Computed values

| Compound | Case | Theory | Remark | Gibbs energy of the first transition state relative to the separated reactants (Si-O forms and H transfer, 25 °C) [kJ/mol] |
|---|---|---|---|---|
| reaction Si(OH)3-SiH3 + H2O (Si-Si cleavage, aqueous, Si cluster model) | microsolvated by 6 additional waters, in pure water, associative channel | ωB97M-V/C-PCM//B3LYP-D4 | this method missed its lab check; in ωB97M-V/SMD it lies below a neighboring minimum, so is no barrier from that side | 79.2 |